Sc2HfRh3 [Cmmm] by r²SCAN → bulk resistivity times mean free path along the axis where the product is largest 10.9 ×10⁻¹⁶ Ω m²
PdTeS [P3m1] by r²SCAN+rVV10 → bulk resistivity times mean free path along the axis where the product is largest 18.5 ×10⁻¹⁶ Ω m²
Na2AgSnCl6 [R3, No. 146] by r²SCAN+rVV10 → bulk resistivity times mean free path along the axis where the product is largest 69.7 ×10⁻¹⁶ Ω m²
TbZn3 [Pnma, No. 62] by r²SCAN → bulk resistivity times mean free path along the axis where the product is largest 23.7 ×10⁻¹⁶ Ω m²
La2NiPd3Al4 [P-4m2, No. 115] by r²SCAN → bulk resistivity times mean free path along the axis where the product is largest 33.3 ×10⁻¹⁶ Ω m²
Cu8AlSi2 [Immm, No. 71] by r²SCAN → bulk resistivity times mean free path along the axis where the product is largest 14.8 ×10⁻¹⁶ Ω m²
Sc3MgZr2 [P4/mmm, No. 123] by r²SCAN → bulk resistivity times mean free path along the axis where the product is largest 31.9 ×10⁻¹⁶ Ω m²
Sc5HfAl6 [Immm, No. 71] by r²SCAN → bulk resistivity times mean free path along the axis where the product is largest 26.9 ×10⁻¹⁶ Ω m²
Y2Zr4Ga3C3 [C2/c, No. 15] by r²SCAN → bulk resistivity times mean free path along the axis where the product is largest 74.8 ×10⁻¹⁶ Ω m²
Li3Ag2NpS6 [C2/m, No. 12] by r²SCAN → bulk resistivity times mean free path along the axis where the product is largest 299 ×10⁻¹⁶ Ω m²
Mo2CuGa5 [Cmmm, No. 65] by r²SCAN → bulk resistivity times mean free path along the axis where the product is largest 69.0 ×10⁻¹⁶ Ω m²
CePdGa6 [P4/mmm, No. 123] by r²SCAN → bulk resistivity times mean free path along the axis where the product is largest 33.8 ×10⁻¹⁶ Ω m², spin polarization of the current -18 %
Ti2VPt [Ama2, No. 40] by r²SCAN → bulk resistivity times mean free path along the axis where the product is largest 26.0 ×10⁻¹⁶ Ω m²
Ca2RuAl3 [P63/mmc, No. 194] by r²SCAN → bulk resistivity times mean free path along the axis where the product is largest 24.2 ×10⁻¹⁶ Ω m²
Nb3Co8Zn [R3m, No. 160] by r²SCAN → bulk resistivity times mean free path along the axis where the product is largest 19.5 ×10⁻¹⁶ Ω m², spin polarization of the current 16 %
ScNiZn4 [C2/m, No. 12] by r²SCAN → bulk resistivity times mean free path along the axis where the product is largest 17.7 ×10⁻¹⁶ Ω m²
Y2ScZnO [P4/mmm, No. 123] by r²SCAN → bulk resistivity times mean free path along the axis where the product is largest 21.9 ×10⁻¹⁶ Ω m²
ZrRh6Al5 [Cmmm, No. 65] by r²SCAN → bulk resistivity times mean free path along the axis where the product is largest 34.9 ×10⁻¹⁶ Ω m²
Zr2SnGeTe2 [P-4m2, No. 115] by r²SCAN → bulk resistivity times mean free path along the axis where the product is largest 241 ×10⁻¹⁶ Ω m²
BaNi5Si3 [Cmcm] by r²SCAN → bulk resistivity times mean free path along the axis where the product is largest 26.9 ×10⁻¹⁶ Ω m²
EuOs2P2 [I4/mmm, No. 139] by r²SCAN → bulk resistivity times mean free path along the axis where the product is largest 19.1 ×10⁻¹⁶ Ω m², spin polarization of the current -12 %
HfTaMn [Imma, No. 74] by r²SCAN → bulk resistivity times mean free path along the axis where the product is largest 18.6 ×10⁻¹⁶ Ω m², spin polarization of the current 25 %
YMgZr2N [P4/mmm, No. 123] by r²SCAN → bulk resistivity times mean free path along the axis where the product is largest 16.9 ×10⁻¹⁶ Ω m²
Mg3Pt2Ga3 [Cmcm] by r²SCAN → bulk resistivity times mean free path along the axis where the product is largest 21.3 ×10⁻¹⁶ Ω m²
Pt12In3Ge [P4/mmm, No. 123] by r²SCAN → bulk resistivity times mean free path along the axis where the product is largest 18.0 ×10⁻¹⁶ Ω m²
Pt3AuZn8 [I4/mmm, No. 139] by r²SCAN → bulk resistivity times mean free path along the axis where the product is largest 12.2 ×10⁻¹⁶ Ω m²
Ag8OF6 [R-3] by r²SCAN → bulk resistivity times mean free path along the axis where the product is largest 381 ×10⁻¹⁶ Ω m²
Sc3RuCu2 [P4/mmm, No. 123] by r²SCAN → bulk resistivity times mean free path along the axis where the product is largest 10.8 ×10⁻¹⁶ Ω m²
RhPt4Cu7 [P-3m1, No. 164] by r²SCAN → bulk resistivity times mean free path along the axis where the product is largest 19.4 ×10⁻¹⁶ Ω m², spin polarization of the current 14 %
Y5MgAl4 [P4/mmm, No. 123] by r²SCAN → bulk resistivity times mean free path along the axis where the product is largest 60.4 ×10⁻¹⁶ Ω m²
MnNi3Zn4 [Immm] by r²SCAN → bulk resistivity times mean free path along the axis where the product is largest 23.3 ×10⁻¹⁶ Ω m², spin polarization of the current 29 %
ScZn2 [Imma, No. 74] by r²SCAN → bulk resistivity times mean free path along the axis where the product is largest 16.2 ×10⁻¹⁶ Ω m²